DFT results

CaTi2In4 (space group I4/mmm, #139); r²SCAN+SOC; formation energy per atom -0.35 eV atom⁻¹
Zr3NbTe8 (space group R-3m, #166); r²SCAN+D3(BJ); formation energy per atom -0.89 eV atom⁻¹
CsClF2 (space group C2/m, #12); TPSS (remark: doubtful: it includes the strain energy of another functional's geometry); formation energy per atom -1.71 eV atom⁻¹
V10Mo (space group C2/m, #12); PET-MAD-S 1.6 (machine-learned potential); formation energy per atom -0.04 eV atom⁻¹
α-cristobalite BeF2 (space group P4_12_12, #92); PBEsol; formation energy per atom -3.26 eV atom⁻¹ [measured: BeF2 (phase not stated): formation enthalpy -1026.8 kJ/mol (298 K)]
ordered Sc0.2In0.8N (space group Cm, #8); r²SCAN; formation energy per atom -0.44 eV atom⁻¹
Hf2TiO6 (space group P42/mnm); r²SCAN; formation energy per atom -3.60 eV atom⁻¹
NdPdGe2 (space group Cmcm); PBEsol (remark: doubtful: the run may have ended in a false, metastable or unconverged electronic or spin state); formation energy per atom -0.78 eV atom⁻¹